crystal	space group	system	theory	remark	surface energy [J/m2]	measured
intermetallic PdNi2	C2/c, monoclinic	(001) facet, 10.5 Å thick film	EAM (force field)	-	1.6	-
PtNiGeSi	P21/m, monoclinic	(010) facet, 3.5 Å thick film	PET-OMat-S (machine-learned potential)	-	0.9	-
SrRh2Ge2 (strontium rhodium germanide)	I4/mmm, tetragonal	(101) facet, 7.9 Å thick film	r2SCAN	doubtful: it includes the strain energy of another functional's geometry	1.3	-
NbMoN2 (niobium molybdenum nitride)	P63/mmc, hexagonal	(11-20) facet, 5.8 Å thick film	MACE-MPA-0 (machine-learned potential)	-	2.2	-
Zr2AlN (zirconium aluminum nitride)	P63/mmc, hexagonal	(10-10) facet, 11.3 Å thick film	PBEsol	doubtful: it includes the strain energy of another functional's geometry	2.5	-
Ge2TeSe	R3m, rhombohedral	(11-20) facet, 4.0 Å thick film	PET-OMat-S (machine-learned potential)	-	0.2	-
Hf3C2N	Immm	(001) surface, 9.7 Å film	PET-OMAD-S (machine-learned potential)	-	4.1	-
AgCuS (silver copper sulfide)	Pnma, orthorhombic	(010) facet, 7.9 Å thick film	PBEsol	-	0.3	-
NbSiAs	P4/nmm, tetragonal	(100) facet, 10.5 Å thick film	r2SCAN	doubtful: it includes the strain energy of another functional's geometry	2.0	-
Fe2AlB2	Cmmm	(100) surface, 4.3 Å film	PBEsol	-	3.3	-
NbWO4 (niobium tungsten oxide)	Cmmm, orthorhombic	(100) facet, 10.5 Å thick film	PET-MAD-S 1.6 (machine-learned potential)	-	1.9	-
rock-salt LaTe	-	(110) facet, 13.6 Å thick film	SevenNet-l3i5 (machine-learned potential)	-	0.6	-
wurtzite ZnO	-	(10-10) facet, 8.5 Å thick film	PBEsol	-	1.2	-
GaAl3PAs3	R3m, rhombohedral	(11-20) facet, 10.0 Å thick film	PET-OMAD-S (machine-learned potential)	-	0.8	-
fcc Zn	-	(001) facet, 7.7 Å thick film	PET-OMat-S (machine-learned potential)	-	0.8	Zn (P63/mmc): mean surface energy = 0.83 J/m² (at melting point)
β-Pt2Si	-	(10-10) facet, 5.6 Å thick film	PBEsol	-	1.9	-
B4 MgSe	-	(10-10) facet, 3.7 Å thick film	PET-MAD-S 1.6 (machine-learned potential)	-	0.4	-
stishovite (SiO2)	-	(100) facet, 6.4 Å thick film	PET-OMat-S (machine-learned potential)	-	1.0	SiO2 (phase not stated): mean surface energy = 0.3 J/m²
Pb3SSeTe	P3m1	(11-20) surface, 4.4 Å film	PBE	-	0.2	-
face-centered cubic Pd	-	(110) facet, 7.0 Å thick film	EAM (force field)	-	1.5	Pd (fcc, Fm-3m): mean surface energy = 2.1 J/m²
intermetallic HfZr	P-6m2, hexagonal	(11-20) facet, 6.3 Å thick film	WC	doubtful: it includes the strain energy of another functional's geometry	1.9	-
In2BiTe3 (indium bismuth telluride)	P-3m1, trigonal	(10-10) facet, 15.3 Å thick film	PBEsol	-	0.3	-
intermetallic NbWMo	P3m1, trigonal	(11-20) facet, 6.7 Å thick film	r2SCAN	doubtful: it includes the strain energy of another functional's geometry	3.1	-
ZrWC (zirconium tungsten carbide)	P3m1, trigonal	(11-20) facet, 6.3 Å thick film	r2SCAN	doubtful: it includes the strain energy of another functional's geometry	2.8	-
MgSnO2 (magnesium tin oxide)	P21/m, monoclinic	(010) facet, 5.3 Å thick film	MACE-MPA-0 (machine-learned potential)	-	0.7	-
fluorite-type Al2Cu	Fm-3m	(111) surface, 13.2 Å film	WC	doubtful: it includes the strain energy of another functional's geometry	1.4	-
B2 MgAu	-	(110) facet, 9.3 Å thick film	PBEsol	doubtful: it includes the strain energy of another functional's geometry	1.0	-
zinc-blende CoN	-	(110) facet, 9.0 Å thick film	vdW-DF-cx	doubtful: it includes the strain energy of another functional's geometry	1.6	-
CdSnP2 (cadmium tin phosphide)	R3m, rhombohedral	(11-20) facet, 6.3 Å thick film	PET-OMAD-S (machine-learned potential)	-	0.6	-
CuPt-ordered GaAlAs2	R3m, rhombohedral	(11-20) facet, 6.0 Å thick film	PBEsol	-	0.8	-
NbFeSb (niobium iron antimonide)	F-43m, cubic	(110) facet, 12.6 Å thick film	r2SCAN	doubtful	2.1	-
YAl2N3 (yttrium aluminum nitride)	P-3m1, trigonal	(10-10) facet, 10.8 Å thick film	PBE	-	2.4	-